DFT results

* densified amorphous SiO2, reaction Si-O + HCl → Si-Cl + H-O of one molecule with one Si-O bond, at one 1.64 Å bond picked for a low transition state, with the attacked Si bonded to 4 O, and the leaving O to 2 Si at an angle of 133° to the bond: rev-vdW-DF2 on r²SCAN+rVV10 geometries (remark: not checked against measurements; the glass is a bond-switching model) E(pre-reaction complex) − E(empty glass) − E(free molecule) 0.14 eV
* amorphous GaZnO_x (Ga/Zn = 1/5), H atom (neighbours Zn at 1.69 Å (which has 3 O), Zn at 2.02 Å (4 O); nearest O at 2.61 and 2.69 Å) at interstitial H (charge -1; as H on metal; nearest metals Zn at 1.7 Å, Zn at 2.0 Å, Zn at 2.4 Å, Zn at 2.5 Å and Zn at 2.9 Å): r²SCAN (remark: such values missed their lab check, which had only other elements; a learned potential made the glass; usually not the lowest form at this charge) ²H quadrupole coupling constant C_Q 0.039 MHz, EFG asymmetry parameter η 0.12
* product complex of the gas-phase silylation Ru(acac)2(CO)2 + SiH2Cl2 → Ru(SiHCl2)(acac)(CO)2 + Hacac, singlet; Hacac: acetylacetone (enol), acac: acetylacetonate: PBE0-D3(BJ)//ωB97X-D3(BJ) (remark: not checked against measurements) H(298 K) − ΣH(free reactants, 298 K) -86.6 kJ/mol
* amorphous In-Ga-Zn oxide (In:Ga:Zn = 1:3:2), H atom (of a hydroxyl; nearest O at 0.983 and 1.80 Å; its O has Zn at 1.95 Å (which has 5 O), In at 2.10 Å (6 O)) at interstitial H (charge +1; as a hydroxyl; nearest metals Zn at 2.3 Å, In at 2.6 Å, Ga at 2.8 Å, Zn at 2.9 Å and Ga at 2.9 Å): r²SCAN (remark: such values missed their lab check, which had only other elements; a learned potential made the glass; includes a lasting rearrangement of the glass) ²H quadrupole coupling constant C_Q 0.236 MHz, EFG asymmetry parameter η 0.09
* single Ar atom inserted into amorphous Ti₃₇Al₂₇C₃₆, mean over cells, most stable site half filled in equilibrium with ideal Ar gas: RPBE on rescaled r²SCAN geometries (remark: not checked against measurements; a site's energy may be too low, if the glass itself settled; a most stable site has a host atom moved to another place, and a lower one may have been missed; the glass itself settled at a site, which makes this unsure; a learned potential made the glass) log₁₀(p/bar) of the gas at 25 °C 72.7, log₁₀(p/bar) of the gas at 100 °C 59.4, log₁₀(p/bar) of the gas at 400 °C 35.8
* (0001)-oriented wurtzite Al₀.₆₇Sc₀.₃₃N between shorted (111)-oriented platinum electrodes, 8 cation planes thick, ordered alloy with zigzag chains of the rarer cation, fcc Pt strained to fit the film, abrupt single-domain model, with W in place of the metal of the electrode's first plane at its top interface, polarized away from the top interface, at the interface that the polarization points away from: r²SCAN+rVV10 (remark: not checked against measurements) areal density of Sc(film)–W(electrode) contacts 14.5 per nm², min. contact length (film Sc to electrode W) 2.71 Å, average Sc(film)–W(electrode) bond length 3.20 Å
* H-covered Ge(110), reaction GaCH3(g) + H* → GaH(CH3)* (insertion in a surface bond) at a surface Ge atom, 1.36 nm² cell: r²SCAN+rVV10 transition-state interatomic distance of the Ga–Ge bond made in the reaction 3.22 Å, transition-state interatomic distance of the Ga–H bond made in the reaction 1.58 Å, transition-state interatomic distance of the Ge–H bond broken in the reaction 2.19 Å, lower bound on the imaginary mode frequency at the first-order saddle point 578 cm^-1
* 4H-SiC, B-As pair (B_C–As_Si), 4H, charge +1, electron spin 1/2, cubic-like (k) C and Si lattice sites, roughly C1 site symmetry: PBEsol on HSE06 geometries (remark: probably depends on the cell's size) net spin magnetization summed over all As sites 0.00 electrons, net spin magnetization summed over all B sites 0.19 electrons, net spin magnetization summed over all C sites 0.65 electrons, net spin magnetization summed over all Si sites 0.16 electrons
* pristine Mo(110) slab, band of the Si-H stretch of SiH bonded to three Mo (2 modes per cell) at the reacting site after the step Si2H6 → SiH3* + SiH3*, cell area 1.1 nm²: r²SCAN+rVV10 (remark: not checked against measurements; the product may have lower forms) IR intensity per cell with the field normal to the surface 68 km/mol
* SiH2Cl adsorbed on Ni-terminated δ-Ni2Si(100) (axes b < a < c) precovered with 22.9 Ni per nm², surface cell area 1.05 nm²: r²SCAN+rVV10//rev-vdW-DF2 (remark: the same calculation in rev-vdW-DF2 missed its lab check on clean surfaces; may include the slab's own magnetism) formation energy (gas-phase references: SiH₄, HCl, H₂) -3.43 eV, change in adsorption energy relative to the clean surface (positive = weaker binding) -0.37 eV
* C (space group Fd3̄m), C interstitial, net magnetization 1 μB (q = -1), 0 μB (q = -2), metastable geometry for q = -1: HSE (remark: such values missed their lab check) Franck–Condon energy E_FC in final charge state -1, from the ground-state geometry of initial charge state -2 0.07 eV, Huang–Rhys factor in charge state -1, starting from the geometry of charge state -2 0.85, effective harmonic phonon energy of the q = -1 potential energy curve in the -1/-2 configuration coordinate diagram 88 meV, Franck–Condon energy E_FC in final charge state -2, from the ground-state geometry of initial charge state -1 0.07 eV, Huang–Rhys factor in charge state -2, starting from the geometry of charge state -1 0.83, effective harmonic phonon energy of the q = -2 potential energy curve in the -1/-2 configuration coordinate diagram 88 meV
* amorphous InGaZnO_x (In/Ga/Zn molar ratio 1/4/1), Ga atom (bonded to 5 O; 2.55 Å from the defect) at interstitial H (charge +1; as a hydroxyl; nearest metals Ga at 2.3 Å, Zn at 2.3 Å, Ga at 2.4 Å, Ga at 2.5 Å and In at 2.8 Å): HSE06 on r²SCAN geometries (remark: such values missed their lab check; a learned potential made the glass) C_Q(⁷¹Ga) 12.4 MHz
* ordered Hf₀.₅Zr₀.₅O₂ (space group P2₁), interstitial Pt, atomically ordered alloy: DD-RSH-CAM distance between Pt and its nearest neighbor O in the +4 charge state 1.96 Å, distance between Pt and its nearest neighbor O in the +2 charge state 1.95 Å, distance between Pt and its nearest neighbor O in the 0 charge state 2.01 Å
* β-Si3N4(0001) with 6.0 NH2 and 6.0 NH per nm², reaction N-H* + Si3H8 → N-SiH2(SiH3)* + SiH4 (first ligand exchange), 1.50 nm² cell: r²SCAN+rVV10 newly formed Si–N bond distance in the final state 1.71 Å
* Ru(0001), with a quarter layer of O in hcp hollows (2×2), Hf atom (bonded to O and 11 C, and to O of the surface) of intact adsorbed Hf(MeCp)2Me(OMe), coverage 0.57 per nm²: r²SCAN on r²SCAN+rVV10 geometries (remark: at best metastable, as a reacted form is lower) net Bader charge of the hafnium atom in the ground state 2.23 e, Bader charge on core-ionised Hf, counting the hole's positive charge 2.12 e, ΔN_Bader of the adsorbate (core-hole state minus ground state, overestimates charge transfer) 0.55
* polar Pca2₁ phase of HfO₂ with 3.12 cat.% Sr and 6.25 cat.% Nb, zero stress, single Hf₂₉Nb₂SrO₆₄ SQS cell, homogeneous polarization switching with polar and spacer layers interchanged: GGA-PBEsol (remark: not checked against measurements) energy difference between the reversed and initial states at fixed dopant positions -0.9 meV per formula unit, spontaneous polarization P_s (half the switched charge along c) 54.4 μC/cm²